Calculated properties

Crystal & Case & Functional & Remark & Ionization energy of occupied level 2, counted from the highest, degenerate levels grouped [eV] & Ionization energy of occupied level 3, counted from the highest, degenerate levels grouped [eV] & Ionization energy of occupied level 4, counted from the highest, degenerate levels grouped [eV] & Ionization energy of occupied level 5, counted from the highest, degenerate levels grouped [eV] & Ionization energy of occupied level 6, counted from the highest, degenerate levels grouped [eV] \\
\hline
gaseous Ga(SH) & name: (sulfanyl)gallium & G0W0@ωB97X-D3(BJ)//ωB97X-D3(BJ) & not checked against measurements & 9.6 & 12.7 & 14.0 & 21.8 & 26.6 \\